Calculated properties

triclinic WPd72Si23 in P1, triclinic
functional: GGA-PBEsol
enthalpy of formation: -0.6 eV per atom

Cu3Mn(IO3)6 in P-1
functional: r²SCAN
enthalpy of formation: -0.4 eV per atom

BeGeAsP in Cc
functional: r²SCAN
enthalpy of formation: -0.3 eV per atom

tetragonal SrGa2Te4 in I422, tetragonal
functional: r²SCAN
enthalpy of formation: -0.9 eV per atom

orthorhombic Ag2ZnSiSe4 in Pmn21, orthorhombic
functional: HSE06
enthalpy of formation: -0.5 eV per atom

orthorhombic CsBaI3 in Cmcm, orthorhombic
functional: r2SCAN+rVV10
enthalpy of formation: -1.9 eV per atom

orthorhombic Rh2As in Pnma, orthorhombic
functional: r²SCAN
enthalpy of formation: -0.4 eV per atom

LaAg40Sb7S32 in Cm
functional: r2SCANh
enthalpy of formation: -0.3 eV per atom

cubic TaBe2 in Fd-3m, cubic, nonmagnetic calculation
functional: r²SCAN
enthalpy of formation: -0.2 eV per atom

rhombohedral In3Se4 in R-3m, rhombohedral
functional: r²SCAN
enthalpy of formation: -0.7 eV per atom

rhombohedral Y2PdZn16 in R3m, rhombohedral
functional: r²SCAN
enthalpy of formation: -0.3 eV per atom

orthorhombic La3InTe6 in Pnnm, orthorhombic
functional: r²SCAN
enthalpy of formation: -1.5 eV per atom